Calculated properties

With DFT (r2SCAN), we obtain for O vacancy in low-density a-InGaZnO4 (density 4.75 g/cm³) (averaged over sites) (remark: a learned potential made the glass; not checked against measurements; the RPA puts such levels lower in energy) a (0/2+) CTL below the CBM of 0.22 eV, a CTL (+2/0) depth from the CBM, including any downhill hop at each charge of 0.08 eV and a +2/0 transition level below the conduction band, with both charges kept at one site of 0.29 eV.

Calculations on the N_O defect in a-In-Ga-O (In/Ga = 1/2) (at an O site with original Ga–O bond lengths of 1.87, 1.88 and 2.04 Å) with HISS (remark: a learned potential made the glass; not checked against measurements, and a related check on crystals missed; a single hole may be bound too weakly; one site in one model) yield a (0/+) CTL below the CBM of 1.24 eV, a (−/0) CTL below the CBM of 1.14 eV, a (0/+) CTL above the VBM of 2.71 eV and a (−/0) CTL above the VBM of 2.81 eV.

Calculations on O_i defect in amorphous In-Ga-Zn oxide, cation ratio In:Ga:Zn = 10:1:1 (at a site where it rests at charge 0 as a peroxide ion, with O bonded to Ga at 1.86 Å, In at 2.40 Å, and O bonded to Zn at 2.19 Å, In at 2.20 Å, In at 2.22 Å) with HSE06 (relaxed in HSE06) (remark: a learned potential made the glass; not checked against measurements, and a related check on crystals missed; one site in one model) yield a (−/0) CTL below the CBM of 1.09 eV, a (2−/−) CTL below the CBM of 0.79 eV, a (2−/0) CTL above the VBM of 1.38 eV, a (−/0) CTL above the VBM of 1.23 eV and a (2−/−) CTL above the VBM of 1.53 eV.

Calculations on self-trapped holes (a peroxide at charge +2) in amorphous In-Zn oxide (In:Zn = 1:3) (on atoms within a few Å of an O site at the top of the valence band, originally bonded to Zn at 1.93 Å, Zn at 1.96 Å, Zn at 1.97 Å, Zn at 2.01 Å) with HSE06 (relaxed in HSE06) (remark: a learned potential made the glass; not checked against measurements, and a related check on crystals missed; one site in one model) yield a (0/2+) CTL below the CBM of 1.43 eV, a (+/2+) CTL below the CBM of 1.17 eV, a (0/+) CTL below the CBM of 1.68 eV, a (0/2+) CTL above the VBM of 0.59 eV, a (+/2+) CTL above the VBM of 0.85 eV and a (0/+) CTL above the VBM of 0.34 eV.

Calculations on N_O in amorphous In-Ga-Zn-O (In:Ga:Zn = 1:1:4) (parent site O, CN = 3: Ga (1.83 Å), Zn (1.98 Å), In (2.05 Å)) with hybrid DFT (HSE06) (remark: a learned potential made the glass; not checked against measurements, and a related check on crystals missed; a single hole may be bound too weakly; one site in one model) yield a (0/+) CTL below the CBM of 0.59 eV, a (−/0) CTL below the CBM of 0.45 eV, a (0/+) CTL above the VBM of 1.67 eV and a (−/0) CTL above the VBM of 1.82 eV.